SevenNet-0 (machine-learned potential) predicts that SnSiC (space group P-3m1) (+1.5% uniaxial strain along [1-100]) has a strain-induced change in total energy of 0.708 meV atom⁻¹ and an axial stress under uniaxial loading (tensile positive) of 0.748 GPa.

DFT (PBEsol) predicts that hexagonal K$_2$NaBi (space group P6$_3$/mmc, #194) ((0001) plane strained biaxially by -2%) (remark: without LO-TO splitting) has a highest optical phonon frequency at Γ of 159 cm^-1.

HISS predicts that tetragonal Hf$_2$NbGa (space group P4/mmm, #123) has a density of states N(E) averaged over approximately E$_F$ ± 0.2 eV of 0.723 states/eV per atom and a Fermi-surface average of v$_F$ of 4.636 10⁵ m/s.

r2SCAN meta-GGA predicts that trigonal ordered Cd$_{0.5}$Zn$_{0.5}$S$_{0.625}$Se$_{0.375}$ (space group P3m1, #156) (using the Mg$_4$Zn$_4$S$_5$Se$_3$ cell parameters) has a computed minimum vertical band gap of 1.232 eV.

r2SCAN+D3(BJ) predicts that tetragonal ordered Mg$_{0.5}$Zn$_{0.5}$S (space group I$\bar{4}$2d, #122) (pressure: 1 GPa) has an average high-frequency dielectric constant of 4.512, a directionally averaged long-wavelength refractive index of 2.124 and a signed birefringence (n$_ε$ − n$_ω$) of 0.015.

BLYP gives monoclinic ordered Ba$_{0.25}$Ca$_{0.75}$AgSn (space group C2, #5) (remark: doubtful: it includes the strain energy of another functional's geometry) a heat of formation of -0.5 eV per atom.

r2SCAN meta-GGA predicts that rhombohedral Ca$_2$BiBr (space group R$\bar{3}$m, #166) has a computed minimum vertical band gap of 1.038 eV.

PET-OMat-S (machine-learned potential) gives monoclinic GaAlNAs (space group Cc, #9) a softest optical mode frequency at q = 0 (negative if unstable) of 116.1 cm^-1.